formula, case, functional, remark, result
otherwise H-saturated Si(110) surface, "band of the Si-H stretch of SiH bonded to Ge and two Si (one mode per cell) at the reacting site after the step SiH4(g) → SiH3* + H* (at two bonded surface atoms (bare Ge and bare Ge)), computational cell 1.3 nm² in area", PBEsol, "not checked against measurements; the product may have lower forms; rough, from few k-points", "absolute IR intensity A per cell (E ∥ surface, both directions summed) 62 km/mol"
amorphous SiO2 with 4.1 OH per nm², "band of the bend of OH bonded to Si (the highest in wavenumber of 4 such; one mode per cell) at the reacting site before the step O-H* + Hf(NEtMe)4 → O-Hf(NEtMe)3* + HNEtMe, 1.5 nm² cell", PBEsol, "not checked against measurements; one small patch, and a learned potential made the glass", "infrared intensity I⊥ (per cell, field perpendicular to the surface plane) 21 km/mol"